Calculated properties

Calculations on ordered Na<sub>0.5</sub>Li<sub>0.5</sub>NbO<sub>3</sub> [R32] with PBEsol yield a formation energy of -2.6 eV/atom.
With PBE, we obtain for Ag<sub>2</sub>NiSn [Pm] a formation energy of 0.0 eV/atom.